Computed values

1. EuCl2·2H2O (C2/m): r²SCAN+D3 D<sub>calc</sub> 2.96 g cm⁻³, decomposition energy (negative if stable) 32 meV per atom
2. SrMgSi (Pnma): DFT (r2SCAN) formation energy -0.5 eV atom⁻¹
3. Na<sub>2</sub>HfO<sub>3</sub> (C2/m): hybrid DFT (HSE06) magnetic moment per atom 0.0 μ_B/atom
4. SrP2N4 (Cm): DFT (r2SCAN) theoretical minimum direct band gap 4.64 eV
5. Li<sub>2</sub>AuF<sub>5</sub> (I4/mcm): DFT (r2SCAN) ε<sub>∞</sub> (r2SCAN) 2.20
6. ScRhTe (F-43m): DFT (r2SCAN) D<sub>calc</sub> 7.41 g cm⁻³, decomposition energy (negative if stable) -111 meV per atom, E<sub>coh</sub> 5.10 eV atom⁻¹
7. Hf2GeO6 (P-1): DFT (r2SCAN) magnetic moment per atom 0.0 μ_B/atom
8. K<sub>6</sub>LaSb<sub>3</sub> (C2/m): r²SCAN+rVV10 formation energy -0.7 eV atom⁻¹
9. GeCl2 (Fdd2): rev-vdW-DF2 magnetic moment per atom 0.0 μ_B/atom
10. TaB<sub>4</sub> (P6<sub>3</sub>/mmc): DFT (r2SCAN) cell volume per atom 9 Å^3/atom
11. CsN<sub>5</sub> (Imm2), nonmagnetic calculation: r²SCAN+rVV10 D<sub>calc</sub> 2.89 g cm⁻³, E<sub>coh</sub> 4.18 eV atom⁻¹
12. Li<sub>2</sub>SrH<sub>4</sub> (Cmmm): DFT (r2SCAN) D<sub>calc</sub> 1.99 g cm⁻³, decomposition energy (negative if stable) 118 meV per atom
13. Fe<sub>2</sub>AlO<sub>4</sub> spinel, transition: Curie: PBE force theorem Curie-Weiss temperature Θ<sub>CW</sub> from force-theorem exchange parameters -91 K
14. Ba<sub>3</sub>SrCa<sub>2</sub>W<sub>2</sub>O<sub>12</sub> (P1): DFT (r2SCAN) magnetic moment per atom 0.0 μ_B/atom
15. UO3 (P212121): r²SCAN+rVV10 magnetic moment per atom 0.0 μ_B/atom
16. PbPt2O4 (P-1): DFT (r2SCAN) cell volume per atom 13 Å^3/atom